The (100) surface of PdNiGe (Pmn21) (7.8 Å film) was studied in PBEsol, where its mean distance to the nearest neighbour equals 2.406 Å, its distance between the film's outermost nuclei equals 6.291 Å and its shortest distance between two atoms equals 2.335 Å.